Calculated properties

LAK gives beta-lithium aluminide in Fd3̄m (remark: not checked against measurements) a Fermi surface area summed over both spins of 5.70 Å⁻², a mean Fermi velocity of 5.18 ×10⁵ m/s and a density of states at the Fermi level of 0.146 states/(eV atom).
PBEsol predicts that Cu₂La in P6/mmm (remark: not checked against measurements) has a Fermi surface area summed over both spins of 27.8 Å⁻², a mean Fermi velocity of 6.15 ×10⁵ m/s and a density of states at the Fermi level of 0.585 states/(eV atom).
HSE06 gives AlPdLu in P6̄2m (remark: not checked against measurements; the lattice has imaginary phonons at 295 K in one or more functionals) a Fermi surface area summed over both spins of 24.8 Å⁻², a mean Fermi velocity of 6.62 ×10⁵ m/s and a density of states at the Fermi level of 0.485 states/(eV atom).
PBEsol gives MgCuAl₂ in Cmcm (remark: not checked against measurements) a Fermi surface area summed over both spins of 25.5 Å⁻², a mean Fermi velocity of 10.3 ×10⁵ m/s and a density of states at the Fermi level of 0.271 states/(eV atom).
LAK predicts that InAuLi₂ in F4̄3m (remark: not checked against measurements) has a Fermi surface area summed over both spins of 31.2 Å⁻², a mean Fermi velocity of 11.9 ×10⁵ m/s and a density of states at the Fermi level of 0.286 states/(eV atom).
HSE06 gives breithauptite (nickel antimonide) in P6₃/mmc (remark: not checked against measurements) a Fermi surface area summed over both spins of 29.0 Å⁻², a mean Fermi velocity of 11.1 ×10⁵ m/s and a density of states at the Fermi level of 0.300 states/(eV atom).
r2SCAN (VASP) gives AuCu3-type lanthanum tristannide (remark: not checked against measurements; the lattice has imaginary phonons at 295 K in one or more functionals) a Fermi surface area summed over both spins of 33.6 Å⁻², a mean Fermi velocity of 9.44 ×10⁵ m/s and a density of states at the Fermi level of 0.698 states/(eV atom).
TASK predicts that Pb in Fm-3m (remark: not checked against measurements; the lattice has imaginary phonons at 295 K in one or more functionals) has a Fermi surface area summed over both spins of 36.9 Å⁻², a mean Fermi velocity of 15.9 ×10⁵ m/s and a density of states at the Fermi level of 0.459 states/(eV atom).